Formula & Symmetry & Method & Result \\
\hline
TcMg$_{2}$NaN$_{4}$ & No. 31 & r2SCAN & electron effective mass m$_{n}$* (density of states) 3.2 m0; 300 K effective density of conduction-band states N$_{C}$ 1.4e+20 cm⁻³; energy separation to the next conduction band 0.00 eV; hole effective mass m$_{p}$* 5.3 m0; effective hole mass for density of states calculations 13 m0; VB effective density of states at 300 K 1.2e+21 cm⁻³ \\
ZnPd$_{2}$Y & No. 59 & r2SCAN & EFG tensor eigenvalue V$_{zz}$ for Zn -4.32 ×10²¹ V/m²; electric field gradient asymmetry η at the zinc nucleus 0.18; absolute value of eQV_zz/h at the zinc nucleus 12.8 MHz; highest pure quadrupole resonance frequency of zinc 3.80 MHz \\
Np$_{2}$N$_{3}$ & No. 206 & r2SCAN & abs. cross section per particle volume (small sphere in water, 400–700 nm) 10 μm²/μm³; abs. cross section per particle volume (small sphere in water, 700–1350 nm) 7.5 μm²/μm³ \\
Ni$_{8}$YLa$_{3}$ & No. 160 & r2SCAN & average imaginary part of the interband relative permittivity (800–2500 nm) 54 \\